DFT-r2SCAN predicts that ScAg₆Zn₅ (space group Cmmm) has a spectral extent of optical hyperbolicity of 0.00 eV and a ⟨ε2^inter⟩ (800–2500 nm) of 54.
DFT-r2SCAN predicts that Sc₆CuSe₂ (space group P-62m) has a spectral extent of optical hyperbolicity of 0.00 eV and a ⟨ε2^inter⟩ (800–2500 nm) of 27.
DFT-r2SCAN gives Hf₂Rh₅Pt (space group Pbam) a spectral extent of optical hyperbolicity of 0.00 eV and a ⟨ε2^inter⟩ (800–2500 nm) of 37.
DFT-r2SCAN predicts that SrMg₉Ir₂ (space group I4₁/amd) has a spectral extent of optical hyperbolicity of 0.00 eV and a ⟨ε2^inter⟩ (800–2500 nm) of 50.
DFT-r2SCAN predicts that Sr₂PtZn₂ (space group C2/m) has a spectral extent of optical hyperbolicity of 0.00 eV and a ⟨ε2^inter⟩ (800–2500 nm) of 32.
DFT-r2SCAN predicts that RhPd2PtSn2 (space group Pmc21) has a spectral extent of optical hyperbolicity of 0.00 eV and a ⟨ε2^inter⟩ (800–2500 nm) of 47.
DFT-r2SCAN predicts that SrMgPdZn2 (space group Imm2) has a spectral extent of optical hyperbolicity of 0.00 eV and a ⟨ε2^inter⟩ (800–2500 nm) of 47.
DFT-r2SCAN predicts that TiNbSnN (space group P-6m2) has a spectral extent of optical hyperbolicity of 0.00 eV and a ⟨ε2^inter⟩ (800–2500 nm) of 39.
DFT-r2SCAN predicts that Hf₄SnC₂Bi (space group P-6m2) has a spectral extent of optical hyperbolicity of 0.00 eV and a ⟨ε2^inter⟩ (800–2500 nm) of 29.
DFT-r2SCAN gives Nb5Cu (space group Cmmm) a spectral extent of optical hyperbolicity of 0.00 eV and a ⟨ε2^inter⟩ (800–2500 nm) of 63.
DFT-r2SCAN gives YMg₄Au (space group P-62m) a spectral extent of optical hyperbolicity of 0.00 eV and a ⟨ε2^inter⟩ (800–2500 nm) of 47.
DFT-r2SCAN predicts that Hf₄C₃S (space group R-3m) has a spectral extent of optical hyperbolicity of 0.04 eV and a ⟨ε2^inter⟩ (800–2500 nm) of 28.
DFT-r2SCAN predicts that Ag₁₀In₆Ga (space group P-31m) has a spectral extent of optical hyperbolicity of 0.00 eV and a ⟨ε2^inter⟩ (800–2500 nm) of 54.
DFT-r2SCAN gives Zn₃GaAl₁₂ (space group P4/mmm) a spectral extent of optical hyperbolicity of 0.00 eV and a ⟨ε2^inter⟩ (800–2500 nm) of 49.
DFT-r2SCAN predicts that YCu₄In₆ (space group I-42m) has a spectral extent of optical hyperbolicity of 0.00 eV and a ⟨ε2^inter⟩ (800–2500 nm) of 50.
DFT-r2SCAN gives Co2CuGe (space group I4/mmm) a spectral extent of optical hyperbolicity of 0.00 eV and a ⟨ε2^inter⟩ (800–2500 nm) of 37.
DFT-r2SCAN predicts that ScNb5Mo6 (space group Immm) has a spectral extent of optical hyperbolicity of 0.00 eV and a ⟨ε2^inter⟩ (800–2500 nm) of 55.
DFT-r2SCAN gives CaPt2Al9 (space group I41/amd) a spectral extent of optical hyperbolicity of 0.00 eV and a ⟨ε2^inter⟩ (800–2500 nm) of 60.
DFT-r2SCAN gives Sr₂Ni₄SnGe₃ (space group P-4m2) a spectral extent of optical hyperbolicity of 0.00 eV and a ⟨ε2^inter⟩ (800–2500 nm) of 38.
DFT-r2SCAN predicts that LiAgAl (space group P3m1) has a spectral extent of optical hyperbolicity of 0.00 eV and a ⟨ε2^inter⟩ (800–2500 nm) of 21.
DFT-r2SCAN gives Ca₃Au₂In (space group P4/mmm) a spectral extent of optical hyperbolicity of 0.00 eV and a ⟨ε2^inter⟩ (800–2500 nm) of 24.
DFT-r2SCAN gives Mg₅In₅Sn₂ (space group C2/m) a spectral extent of optical hyperbolicity of 0.00 eV and a ⟨ε2^inter⟩ (800–2500 nm) of 68.
DFT-r2SCAN predicts that CaAu2Al2 (space group P4/nmm) has a spectral extent of optical hyperbolicity of 0.00 eV and a ⟨ε2^inter⟩ (800–2500 nm) of 48.
DFT-r2SCAN gives Mn₃Fe₂ (space group R-3m) a spectral extent of optical hyperbolicity of 0.00 eV and a ⟨ε2^inter⟩ (800–2500 nm) of 41.
DFT-r2SCAN gives Ni₅Cu₃Zn₃ (space group P1) a spectral extent of optical hyperbolicity of 0.00 eV and a ⟨ε2^inter⟩ (800–2500 nm) of 40.
DFT-r2SCAN gives PtZn₂ (space group Immm) a spectral extent of optical hyperbolicity of 0.00 eV and a ⟨ε2^inter⟩ (800–2500 nm) of 12.
DFT-r2SCAN gives Ca₃InO (space group P6₃/mmc) a spectral extent of optical hyperbolicity of 0.00 eV and a ⟨ε2^inter⟩ (800–2500 nm) of 12.
DFT-r2SCAN gives Sr₃YSn₁₂ (space group P4/mmm) a spectral extent of optical hyperbolicity of 0.00 eV and a ⟨ε2^inter⟩ (800–2500 nm) of 75.
DFT-r2SCAN gives NbRh (space group P2/m) a spectral extent of optical hyperbolicity of 0.00 eV and a ⟨ε2^inter⟩ (800–2500 nm) of 53.
DFT-r2SCAN predicts that Mg2Ag2Sn (space group P4/mbm) has a spectral extent of optical hyperbolicity of 0.00 eV and a ⟨ε2^inter⟩ (800–2500 nm) of 63.
DFT-r2SCAN predicts that Zr₅Mn₄Ni (space group P4/mmm) has a spectral extent of optical hyperbolicity of 0.00 eV and a ⟨ε2^inter⟩ (800–2500 nm) of 43.
DFT-r2SCAN gives PdAs (space group Pnma) a spectral extent of optical hyperbolicity of 0.00 eV and a ⟨ε2^inter⟩ (800–2500 nm) of 48.